Calculated properties

Crystal	Space group	Case	Theory	Wavenumber below which vibrational modes carry 50% of the heat current [cm⁻¹]	Wavenumber below which vibrational modes carry 90% of the heat current [cm⁻¹]
SrHfTeO6	P-31c	600 K	r2SCAN meta-GGA	53	153
Tl2PdCl6	Fm-3m	300 K	r2SCAN+rVV10	22	136